Simulation summary

According to HSE06, Ba2PbWO6 (space group Fm-3m) has a computed E_g^dir of 2.74 eV.